First-principles data

r2SCAN+rVV10 gives Zn adatom on free-standing graphene with a hexavacancy (one six-membered ring missing) whose 6 rim atoms are replaced by O (remark: this method missed its lab check) a binding energy at the most stable site, relative to the free atom (positive = bound) of 0.16 eV, a relative energy of the permeation transition state (reference: isolated atom) of 0.29 eV, a lowest-energy-site energy with respect to bulk zinc of 1.52 eV, an E_TS for penetration vs. bulk Zn of 1.97 eV, an energy relative to an adatom on the pristine sheet at its deepest site of -0.02 eV and a saddle-point energy for permeation through the sheet, relative to an adatom on the pristine sheet of 0.43 eV.